Computed values

LC-ωPBE-D3(BJ)/SMD//B3LYP-D4 gives the Si–Si bond of the Si cluster SiH(OH)2–SiH3 oxidized by aqueous CH3C(O)OOH in the presence of HF (3 further explicit waters, etchant at 1 mol/L, its parts already together, multistep oxidation) (remark: this method missed its lab check; in ωB97M-V/SMD it lies below a neighboring minimum, so is no barrier from that side) a ΔG‡(TS1) vs. separated reactants (Si–O formation + H transfer, 25 °C) of 62.8 kJ mol⁻¹ and a G(TS2) − G(separated reactants) for H transfer at 25 °C of 59.0 kJ mol⁻¹.
PBE0-D3(BJ)/SMD//B3LYP-D4 gives the wet-etch step in which aqueous H3O⁺ breaks the Si-Br bond of Si(SiH3)3-Br (a model cluster for silicon previously etched with a halogen) by acid hydrolysis (4 further explicit waters, etchant at 1 mol/L, associative path) (remark: this method missed its lab check; no saddle was found, so a constrained structure stands in for it; probably too high, as the hydronium must stay beside the bond) a first transition-state free energy referenced to the reactants at infinite separation (silicon–oxygen bond formation, 25 °C) of 51.2 kJ mol⁻¹.
PBE0-D3(BJ)/SMD//B3LYP-D4 predicts that the aqueous cleavage of the Ge-N bond of GeF3-NHGe(OH)3 (a cluster model of the oxidised surface of a nitride of Ge) by HF with H3O⁺ (3 further explicit waters, etchant at 1 mol/L, its parts already together, associative path) (remark: this method missed its lab check; in ωB97M-V/SMD it lies below a neighboring minimum, so is no barrier from that side) has a first transition-state free energy referenced to the reactants at infinite separation (germanium–oxygen bond formation, 25 °C) of 25.7 kJ mol⁻¹.
PBE0-D3(BJ)/SMD//B3LYP-D4 predicts that Si(SiH3)F2-H + HF + H3O⁺ (aq), Si-H bond cleavage (Si cluster) (3 further explicit waters, etchant at 1 mol/L, its parts already together, associative path) (remark: this method missed its lab check; in ωB97M-V/SMD it lies below a neighboring minimum, so is no barrier from that side) has a ΔG‡(TS1) vs. separated reactants (Si–F formation + H transfer, 25 °C) of 38.1 kJ mol⁻¹.
LC-ωPBE-D3(BJ)/SMD//B3LYP-D4 predicts that the aqueous-phase oxidation of Si(OH)2-Si at its Si-Si bond (edge site, H-passivated Si10 cluster, (100) model) by H2O2 with HF (3 further explicit waters, etchant at 1 mol/L, its parts already together, multistep oxidation) (remark: this method missed its lab check; in ωB97M-V/SMD it lies below a neighboring minimum, so is no barrier from that side) has a ΔG‡(TS1) vs. separated reactants (Si–O formation + H transfer, 25 °C) of 61.0 kJ mol⁻¹.
ωB97M-V/C-PCM//B3LYP-D4 gives the F⁻-induced scission of the Zr–O bond of Zr(OH)3-OSi(OH)3 (a model cluster for Zr silicate) in water (3 further explicit waters, etchant at 1 mol/L, a path on which the metal first binds the new group) (remark: this method missed its lab check; includes the metal's uptake of water; the metal may hold too few waters; forms with a further bridge, which can be much lower, were left out) a free energy of activation for step 1 (Zr-O bond rupture with Zr-F bond formation) relative to the separate reactants at 25 °C of -40.3 kJ mol⁻¹.
ωB97M-V/SMD//B3LYP-D4 predicts that the aqueous cleavage of the Si-O bond of SiH2(SiH3)-OH (a cluster model of silicon) by water (helped by H3PO4) (3 further explicit waters, etchant at 1 mol/L, associative path) (remark: this method missed its lab check; in ωB97M-V/SMD it lies below a neighboring minimum, so is no barrier from that side) has a ΔG‡(TS1) vs. separated reactants (Si–O formation + H transfer, 25 °C) of 55.2 kJ mol⁻¹.
ωB97M-V/C-PCM//B3LYP-D4 gives Si-O bond breaking by H2O, with assistance from H3PO4, in the water-solvated SiH2(GeH3)-OH cluster model of SiGe (3 further explicit waters, etchant at 1 mol/L, associative path) (remark: this method missed its lab check; in ωB97M-V/SMD it lies below a neighboring minimum, so is no barrier from that side) a ΔG‡(TS1) vs. separated reactants (Si–O formation + H transfer, 25 °C) of 53.2 kJ mol⁻¹ and a ΔG_TS2 (Si-O breaking + H transfer, T = 25 °C, relative to the free reactants) of 57.4 kJ mol⁻¹.
r2SCAN-D4/SMD//B3LYP-D4 gives Ge-Ge bond cleavage by F⁻ in the germanium cluster model GeH2(GeH3)-GeH3 in water (6 further explicit waters, etchant at 1 mol/L, direct path with no adduct) (remark: this method missed its lab check; no saddle was found, so a constrained structure stands in for it; in ωB97M-V/SMD it lies below a neighboring minimum, so is no barrier from that side) a free energy ΔG at 25 °C of the first activated complex, in which Ge-F forms as Ge-Ge breaks, taking the separated reactants as zero of 134.7 kJ mol⁻¹.
ωB97M-V/SMD//B3LYP-D4 predicts that the aqueous oxidation of the Si-Si bond of SiH2-SiH2 in the ring SiH2(SiH2)4 (a cluster model of amorphous silicon) by H2O2 (3 further explicit waters, etchant at 1 mol/L, multistep oxidation) (remark: this method missed its lab check; in ωB97M-V/SMD it lies below a neighboring minimum, so is no barrier from that side) has a ΔG‡(TS1) relative to separated reactants (Si–O formation + 2 H transfers, 25 °C) of 98.2 kJ mol⁻¹.
ωB97M-V/C-PCM//B3LYP-D4 gives the aqueous oxidation of the Si-Si bond of Si(OH)3-Si(SiH3)2GeH3 (a cluster model of SiGe) by H2O2 (3 further explicit waters, etchant at 1 mol/L, multistep oxidation) (remark: this method missed its lab check; in ωB97M-V/SMD it lies below a neighboring minimum, so is no barrier from that side) a ΔG‡(TS1) vs. separated reactants (Si–O formation + H transfer, 25 °C) of 74.5 kJ mol⁻¹.
LC-ωPBE-D3(BJ)/SMD//B3LYP-D4 predicts that the cleavage of the Sc–O bond by aqueous F⁻ in the Sc(OH)F(H2O)-OSc(OH)2(H2O) cluster model of Sc2O3 (3 further explicit waters, etchant at 1 mol/L, a path on which the metal first binds the new group) (remark: this method missed its lab check; includes the metal's uptake of water; the metal may hold too few waters; forms with a further bridge, which can be much lower, were left out) has a first transition-state free energy referenced to the reactants at infinite separation (scandium–fluorine bond formation, 25 °C) of -17.3 kJ mol⁻¹ and a ΔG of TS2 vs. separated reactants (Sc–O cleavage, 25 °C) of -33.9 kJ mol⁻¹.
PBE0-D3(BJ)/SMD//B3LYP-D4 predicts that the cleavage of the Ga–N bond by aqueous F⁻ in the Ga(OH)2(H2O)-NHGa(OH)2(H2O) cluster model of GaN (3 further explicit waters, etchant at 1 mol/L, a path on which the metal first binds the new group) (remark: this method missed its lab check; includes the metal's uptake of water; the metal may hold too few waters; forms with a further bridge, which can be much lower, were left out) has a first transition-state free energy referenced to the reactants at infinite separation (gallium–fluorine bond formation, 25 °C) of 16.1 kJ mol⁻¹.
r2SCAN-D4/SMD//B3LYP-D4 predicts that the aqueous oxidation of the Si-Si bond of SiH2(NH2)-SiH3 (a cluster model of silicon-rich nitride) by peracetic acid (3 further explicit waters, etchant at 1 mol/L, multistep oxidation) (remark: this method missed its lab check; no saddle was found, so a constrained structure stands in for it) has a first transition-state free energy referenced to the reactants at infinite separation (silicon–oxygen bond formation, 25 °C) of 17.1 kJ mol⁻¹.
ωB97M-V/SMD//B3LYP-D4 predicts that the aqueous cleavage of the Ge-Ge bond of GeH2(GeH3)-GeH3 (a cluster model of germanium) by HF2⁻ (6 further explicit waters, etchant at 1 mol/L, direct path with no adduct) (remark: this method missed its lab check; no saddle was found, so a constrained structure stands in for it) has a free energy of transition state TS1 above the separated reactants, Ge-F formation, Ge-Ge breaking and transfer of 2 H, 25 °C of 153.0 kJ mol⁻¹.
r2SCAN-D4/SMD//B3LYP-D4 gives the aqueous cleavage of the Si-N bond of Si(CH3)(NH2)2-NHSiH3 (a cluster model of SiCN) by two HF (3 further explicit waters, etchant at 1 mol/L, its parts already together, associative path) (remark: this method missed its lab check; in ωB97M-V/SMD it lies below a neighboring minimum, so is no barrier from that side) a first transition-state free energy referenced to the reactants at infinite separation (silicon–fluorine bond formation, 25 °C) of -1.6 kJ mol⁻¹ and a Gibbs free energy of TS2 (2 H transfers) relative to the separated reactants at 25 °C of -49.7 kJ mol⁻¹.
ωB97M-V/C-PCM//B3LYP-D4 predicts that Si-Si bond oxidation by H2O2 in water (silicon cluster model Si(SiH3)(OH)2-SiH3) (4 further explicit waters, etchant at 1 mol/L, multistep oxidation) (remark: this method missed its lab check; in ωB97M-V/SMD it lies below a neighboring minimum, so is no barrier from that side) has a ΔG‡(TS1) vs. separated reactants (Si–O formation + H transfer, 25 °C) of 71.1 kJ mol⁻¹.
ωB97M-V/C-PCM//B3LYP-D4 predicts that the aqueous oxidation of the Si-H bond of SiF3-H by H2O2 with HCl (3 further explicit waters, etchant at 1 mol/L, its parts already together, multistep oxidation) (remark: this method missed its lab check; in ωB97M-V/SMD it lies below a neighboring minimum, so is no barrier from that side) has a ΔG‡(TS1) vs. separated reactants (Si–O formation + H transfer, 25 °C) of 48.6 kJ mol⁻¹.
PBE0-D3(BJ)/SMD//B3LYP-D4 predicts that the solution-phase oxidation by HO2⁻ of the Si–Ge linkage in SiH2(GeH3)–GeH3 (a cluster mimicking SiGe, with water as solvent) (no further explicit waters, etchant at 1 mol/L, multistep oxidation) (remark: this method missed its lab check; no saddle was found, so a constrained structure stands in for it; with so few waters the separated reactants lie too high, so the etchant seems too reactive) has a first transition-state free energy referenced to the reactants at infinite separation (silicon–oxygen bond formation, 25 °C) of 30.7 kJ mol⁻¹.
PBE0-D3(BJ)/SMD//B3LYP-D4 gives cleavage by F⁻ in water of the Si-Ge bond of the SiGe-under-native-oxide cluster model Si(OSiH3)2(GeH3)-GeH3 (3 further explicit waters, etchant at 1 mol/L, associative path) (remark: this method missed its lab check) a first transition-state free energy referenced to the reactants at infinite separation (silicon–fluorine bond formation, 25 °C) of 42.8 kJ mol⁻¹.
ωB97M-V/C-PCM//B3LYP-D4 gives the aqueous oxidation of the Si-Si bond of SiF-Si at a corner of a ten-atom cage cut from silicon and capped with H, as on a (111) face (a cluster model of silicon) by ClO⁻ (3 further explicit waters, etchant at 1 mol/L, multistep oxidation) (remark: this method missed its lab check; the vibrations don't confirm a saddle) a first transition-state free energy referenced to the reactants at infinite separation (silicon–oxygen bond formation, 25 °C) of 41.0 kJ mol⁻¹.
r2SCAN-D4/SMD//B3LYP-D4 predicts that the aqueous cleavage of the Si-O bond of Si(OSi(OH)3)2F-OSi(OH)3 (a cluster model of SiO2) by OH⁻ (3 further explicit waters, etchant at 1 mol/L, associative path) (remark: this method missed its lab check; no saddle was found, so a constrained structure stands in for it) has a first transition-state free energy referenced to the reactants at infinite separation (silicon–oxygen bond formation, 25 °C) of -1.8 kJ mol⁻¹.
r2SCAN-D4/SMD//B3LYP-D4 predicts that the aqueous oxidation of the Si-Si bond of SiH(NH2)2-SiH3 (a cluster model of silicon-rich nitride) by H2O2 (3 further explicit waters, etchant at 1 mol/L, multistep oxidation) (remark: this method missed its lab check; no saddle was found, so a constrained structure stands in for it) has a first transition-state free energy referenced to the reactants at infinite separation (silicon–oxygen bond formation, 25 °C) of 47.6 kJ mol⁻¹.
ωB97M-V/SMD//B3LYP-D4 predicts that the Cd(OH)(H2O)2-TeH + Br2 reaction in water (Cd–Te bond oxidation, cluster model of CdTe) (3 further explicit waters, etchant at 1 mol/L, multistep oxidation) (remark: this method missed its lab check; no saddle was found, so a constrained structure stands in for it; a structure keeps a stray imaginary mode; includes the metal's uptake of water; the metal may hold too few waters) has a first transition-state free energy referenced to the reactants at infinite separation (tellurium–bromine bond formation, 25 °C) of 11.8 kJ mol⁻¹ and a Gibbs energy of the third activated complex (Te-Br bond forming) minus the summed Gibbs energies of the individual reactants at 25 °C of -121.1 kJ mol⁻¹.